DFT results

Substitutional Al on the Pb site in β-PbO2 (sublattice concentration 1/8) was studied in r²SCAN, where its computed ε(lowest unoccupied) − ε(highest occupied) equals 0.000 eV. Substitutional Ga on the Sn site in wurtzstannite SnZnCu2S4 (sublattice concentration 1/4) was studied in HSE, where its computed ε(lowest unoccupied) − ε(highest occupied) equals 0.000 eV. Substitutional Mn on the Cr site in Al3CrZn2O8 (space group R-3m) (sublattice concentration 1/4) was studied in GGA-PBEsol, where its computed ε(lowest unoccupied) − ε(highest occupied) equals 0.286 eV. CrSc2SbO8 (space group Cmmm) was studied in HLE16, where its computed ε(lowest unoccupied) − ε(highest occupied) equals 0.000 eV. A neutral P-on-Co antisite in BaCo2P2O8 (space group R-3) (52-atom cell) was studied in HSE, where its computed ε(lowest unoccupied) − ε(highest occupied) equals 2.008 eV, its net spin magnetization integrated over the cell equals 20 Bohr magnetons and its maximum local spin moment equals 2.680 Bohr magnetons. Substitutional As on the Se site (next to 2 Pd and 1 Sn) in SnPdSe4 (space group C2/m) (sublattice concentration 1/24) was studied in HSE06+D3(BJ), where its computed ε(lowest unoccupied) − ε(highest occupied) equals 0.000 eV. Within DFT-LDA, Sn5Ge5Si2 (space group P3m1) is found to have a computed ε(lowest unoccupied) − ε(highest occupied) of 0.000 eV. Within HSE, PdZrSi (space group Pnma) is found to have a computed ε(lowest unoccupied) − ε(highest occupied) of 0.000 eV.